transition-state theory on optB88-vdW//r²SCAN+rVV10 predicts that the reaction AlMe3 → AlMe2* + Me* (AlMe3 = trimethylaluminium) at a full inhibitor layer of acetic acid (bound by AcOH → C2H3O2* + ½ H2; 6.7 per nm²), less one molecule per cell, on clean (111) surface of copper (lateral cell area 1.48 nm², under 10 Pa of gas) (remark: not checked against measurements; from a constrained structure, not a true saddle; the inhibitors move aside, over an unknown barrier; the true top may be higher; with estimated vibrations) has an Arrhenius activation energy for reaction from the adsorbed state (250 °C) of 0.88 eV, a log10(k/s⁻¹) from the adsorbed state at 250 °C of 4.6, a log10(k_−1/s⁻¹) for the reverse step at 250 °C of -4.2 and a base-10 logarithm of the reactive sticking coefficient, 250 °C of -3.1.

r²SCAN+rVV10 gives F adatom on clean GaSb(110) (surface concentration 0.63E14 cm-2) (remark: a self-trapped state could be lower; the gap nearly closes, so it's sensitive to the cell and method) a sum of the net atomic Bader charges over the adsorbate of -0.76 e, a vacuum energy level shift on adsorption of 0.39 eV and an absolute Hirshfeld spin moment of the adsorbate of 0.01 Bohr magnetons.

rev-vdW-DF2//r²SCAN+rVV10 predicts that the reaction Ru(dmbd)(CO)3 → C9H9O3Ru* + H* (by C-H scission; Ru(dmbd)(CO)3 = tricarbonyl(2,3-dimethylbutadiene)ruthenium) at a full inhibitor layer of butanal (bound by butanal → C4H7O* + ½ H2; 3.8 per nm²) on clean (0001) surface of ruthenium (supercell area of 1.57 nm²) (remark: not checked against measurements; an unconfirmed saddle; the inhibitors move aside, over an unknown barrier) has a transition-state energy referenced to the reactants at infinite separation of 1.13 eV, an ETS − EIS, with the adsorbed state as initial state (IS) of 1.63 eV and a ΔETS = ETS(with inhibitor) − ETS(without inhibitor), best site on each surface of 4.31 eV.

r²SCAN+rVV10 predicts that the reaction Al (second layer) + Si (top layer) → Al (top layer) + Si (second layer) (direct exchange between the top two layers; the two bonded atoms swap places directly, with no adatom or vacancy to help) on bare Si(001)-(2×1) surface, biaxial strain −3.0% (surface supercell of 2.22 nm²) (remark: not checked against measurements; its electronic state is in doubt; the reference surface relaxed to a lower form) has a barrier height of 1.14 eV and a reverse barrier from an intermediate of 1.58 eV.